First-principles data

tantalum sulfide (TaS) (R3̄m) by GGA-PBE => magnetic moment per atom 0.00 Bohr magnetons per atom
copper neptunium fluoride (CuNpF₆) (I4/m) by r²SCAN => magnetic moment per atom 0.12 Bohr magnetons per atom
lithium uranium ruthenium oxide (LiURuO₆) (P3̄1c) by r2SCAN+U => magnetic moment per atom 0.00 Bohr magnetons per atom